Calculations on the reaction C4H10O3P* + H* → BuPO3H2 at a full inhibitor layer of butylphosphonic acid (bound by BuPO3H2 + OH* → PC4H10O3* + H2O; 3.4 per nm²) on OH-terminated amorphous SiO2 (4.1 OH nm⁻²) (1.45 nm² supercell) with r2SCAN+rVV10 (remark: one patch of a glass that a learned potential made; the slab has a lower form) yield a H–O separation at the saddle point for the bond that forms of 1.01 Å, an O–Si separation at the saddle point for the bond that forms of 2.12 Å, an O–H separation at the saddle point for the bond that breaks of 1.64 Å, an O–Si separation at the saddle point for the bond that breaks of 1.74 Å, a lower bound on the imaginary frequency of the transition state of 209 cm^-1 and a zero-point energy (ZPE) correction to the activation barrier of -0.03 eV.